DFT results

Formula; Theory; Bond length r(Nb–Cl) (reactant 1, reacting bond) [Å]; First-reactant Mayer bond order for the Nb–Cl bond that undergoes reaction; Hirshfeld stockholder charge of the first reactant's niobium atom [e]
homogeneous gas reaction Nb(CH₃)₃Cl₂ + SiCl₂ → Nb(SiCl₃)(CH₃)₃Cl (bond insertion); ωB97X-D3(BJ); 2.32; 1.15; 0.79